Computed values

Crystal; Symmetry; Functional; DOS near EF (about ±0.4 eV) [states/eV per atom]
Ga₄PBi₃; P-43m, cubic; rSCAN; 0.087